DFT results

r2SCAN ΔSCF on r2SCAN+rVV10 geometries gives a C atom (in C6H16NSi; bonded to H, N and 2 C; one of 2 alike) of reacted SiH3(NiPr2) (split into C6H16NSi (on Mo) and H (on Mo)) on bare Mo(110) (coverage 0.89 per nm²) (remark: not checked against measurements; other products may be lower) an initial-state part of the C 1s shift (relative to C bonded to H, N and 2 C in gaseous SiH3(NiPr2), after adding the adsorbate-free surface's work function) of 0.84 eV.
r2SCAN ΔSCF on r2SCAN+rVV10 geometries predicts that a C atom (bonded to H and 2 N; C-N 1.33 Å) of intact adsorbed 1,2,4-triazole on dehydrated amorphous SiO2 with strained, exposed Si sites and 1.4 free OH/nm² (coverage 0.69 per nm²) (remark: not checked against measurements; one small patch, and a learned potential made the glass; the surface is metastable, as it has a lower form) has an initial-state part of the C 1s shift (relative to C bonded to H and 2 N in gaseous triazole, 1.32 and 1.34 Å from its heavy neighbours) of 2.49 eV.
r2SCAN ΔSCF on r2SCAN+rVV10 geometries predicts that a C atom (bonded to 3 F and C; one of 2 alike) of intact adsorbed hexafluoroacetylacetone (enol) on p(2×2) asymmetric-dimer reconstruction of clean Si(100) (coverage 0.85 per nm²) (remark: not checked against measurements) has an initial-state part of the C 1s shift (relative to C bonded to 3 F and C in gaseous Hhfac, 1.32, 1.34, 1.35 and 1.54 Å from its heavy neighbours) of -0.19 eV.
r2SCAN ΔSCF on r2SCAN+rVV10 geometries gives a C atom (bonded to 3 H and C; one of 2 alike) of intact adsorbed iPrOH on adsorbate-free Cu(111) (coverage 1.14 per nm²) (remark: not checked against measurements) an initial-state part of the C 1s shift (relative to C bonded to 3 H and C in gaseous iPrOH, after adding the adsorbate-free surface's work function) of 1.13 eV.
r2SCAN ΔSCF predicts that a substitutional C impurity at the O site paired with a substitutional Ge impurity at the Ga site in β-Ga2O3 (charge +1, on the O site with 3 Ga at 1.84 to 1.94 Å and the Ga site with 4 O at 1.84 to 1.87 Å, atom: C with 1 O at 1.58 Å, 1 Ge at 1.91 Å and 2 Ga at 1.96 to 2.00 Å, part of the defect) (remark: such values missed their lab check) has an initial-state part of the C 1s shift (relative to interstitial C at charge +4) of -6.38 eV.
r2SCAN ΔSCF on r2SCAN+rVV10 geometries predicts that a C atom (in C2H6NSi; bonded to 3 H and N; one of 2 alike) of reacted SiH3(NMe2) (split into C2H6NSi (on Ru) and 3 × H (on Ru)) on bare Ru(0001) (coverage 0.99 per nm²) (remark: not checked against measurements; other products may be lower) has an initial-state part of the C 1s shift (relative to C bonded to 3 H and N in gaseous SiH3(NMe2), after adding the adsorbate-free surface's work function) of 1.03 eV.
r2SCAN ΔSCF predicts that the C interstitial in monoclinic ZrO2 (charge +2, atom: C with 2 O at 1.31 to 1.33 Å and 2 Zr at 2.37 to 2.64 Å, part of the defect) (remark: such values missed their lab check) has an initial-state part of the C 1s shift (relative to interstitial C at charge +4) of -3.21 eV.
r2SCAN ΔSCF on r2SCAN+rVV10 geometries gives a C atom (bonded to O and 2 C; C-O 1.25 Å, C-C 1.39 to 1.54 Å) of intact adsorbed hexafluoroacetylacetone (enol) on amorphous Al2O3 with 7.2 OH per nm² (coverage 0.90 per nm²) (remark: not checked against measurements; one small patch, and a learned potential made the glass; the surface is metastable, as it has a lower form) an initial-state part of the C 1s shift (relative to C bonded to O and 2 C in gaseous Hhfac, 1.23, 1.43 and 1.54 Å from its heavy neighbours) of -0.07 eV.
r2SCAN ΔSCF on r2SCAN+rVV10 geometries gives a C atom (in C8H10O2Ru; bonded to 3 C and Ru; one of 2 alike) of the adsorbed product of the step Ru(dmbd)(CO)3 → Ru(dmbd)(CO)2* + CO* (dmbd = 2,3-dimethylbutadiene) on adsorbate-free Ta(110) (coverage 0.81 per nm²) (remark: not checked against measurements; the product may have lower forms) an initial-state part of the C 1s shift (relative to C bonded to 3 C and Ru in gaseous Ru(dmbd)(CO)3, after adding the adsorbate-free surface's work function) of 0.69 eV.
r2SCAN ΔSCF on r2SCAN+rVV10 geometries predicts that a C atom (bonded to 3 H and C; one of 2 alike) of intact adsorbed tricarbonyl(2,3-dimethylbutadiene)ruthenium on bare RuAl(110) surface (coverage 1.00 per nm²) (remark: not checked against measurements; at best metastable, as a reacted form is lower) has an initial-state part of the C 1s shift (relative to C bonded to 3 H and C in gaseous Ru(dmbd)(CO)3, after adding the adsorbate-free surface's work function) of 0.07 eV.
r2SCAN ΔSCF on r2SCAN+rVV10 geometries gives a C atom (bonded to 3 H and C; one of 2 alike) of intact adsorbed HNEt2 on clean NiSi(010) (Pnma setting, b the shortest axis) (coverage 0.89 per nm²) (remark: not checked against measurements; the thin slab distorts; the surface is metastable, as it has a lower form) an initial-state part of the C 1s shift (relative to C bonded to 3 H and C in gaseous HNEt2, after adding the adsorbate-free surface's work function) of 1.66 eV.
r2SCAN ΔSCF on r2SCAN+rVV10 geometries predicts that a C atom (bonded to 3 H and C; one of 2 alike) of intact adsorbed 3-hexyne on bare TiN(100) surface (coverage 0.86 per nm²) (remark: not checked against measurements; a bond of the surface opens) has an initial-state part of the C 1s shift (relative to C bonded to 3 H and C in gaseous hexyne, after adding the adsorbate-free surface's work function) of -0.21 eV.